First-principles data

PrWN3 (Pnma, #62) was studied in r2SCAN meta-GGA (remark: 4f moments left out), where its magnetic moment per atom equals 0.00 Bohr magnetons per atom. Within r2SCAN meta-GGA, Sc2AuB3 (P-3m1, #164) is found to have a magnetic moment per atom of 0.00 Bohr magnetons per atom.